Calculated properties

- parallel bilayer of GaSe-type AlSe on PtSe2 with its upper layer shifted 5/12 of the cell's long diagonal from AbC CaaC stacking, letters read from the bottom, capitals for anions, all layers strained to one lattice, AbC AbbA stacking at 1/3: r2SCAN+rVV10 (remark: not checked against measurements) energy relative to AbC AbbA stacking 8.22 meV per unit cell, interlayer distance between facing atomic planes 3.303 angstrom, out-of-plane potential difference (top minus bottom, in vacuum) 207.5 mV
- bilayer of GaSe-type GaInS2 (S-In-Ga-S from the bottom) on ZrS2 with its upper layer shifted 5/6 of the cell's long diagonal from AbC CaaC stacking, letters read from the bottom, capitals for anions, all layers strained to one lattice, AbC AbbA stacking at 1/3: r2SCAN+rVV10 (remark: not checked against measurements) energy relative to AbC AbbA stacking 45.04 meV per unit cell, interlayer distance between facing atomic planes 3.389 angstrom, out-of-plane potential difference (top minus bottom, in vacuum) 465.1 mV
- bilayer of GaSe-type GaInS2 (S-Ga-In-S from the bottom) on PtSe2 with its upper layer shifted 7/12 of the cell's long diagonal from AbC CaaC stacking, letters read from the bottom, capitals for anions, all layers strained to one lattice, AbC AbbA stacking at 1/3: r2SCAN+rVV10 (remark: not checked against measurements) energy relative to AbC AbbA stacking 10.89 meV per unit cell, interlayer distance between facing atomic planes 3.230 angstrom, out-of-plane potential difference (top minus bottom, in vacuum) -352.6 mV
- bilayer of GaSe-type Ga2SSe (Se-Ga-Ga-S from the bottom) on PtSe2 with its upper layer shifted 7/12 of the cell's long diagonal from AbC CaaC stacking, letters read from the bottom, capitals for anions, all layers strained to one lattice, AbC AbbA stacking at 1/3: r2SCAN+rVV10 (remark: not checked against measurements) energy relative to AbC AbbA stacking 3.94 meV per unit cell, interlayer distance between facing atomic planes 3.300 angstrom, out-of-plane potential difference (top minus bottom, in vacuum) -101.4 mV
- bilayer of GaSe-type GaInS2 (S-In-Ga-S from the bottom) on HfSe2 midway between AbC AbbA and AbC BccB stacking, stacking listed bottom to top, anions in uppercase, layers strained to a common in-plane lattice constant: optB86b-vdW (remark: not checked against measurements; sensitive to the choice of valence shells) energy relative to AbC AbbA stacking 22.08 meV per unit cell, interlayer distance between facing atomic planes 3.151 angstrom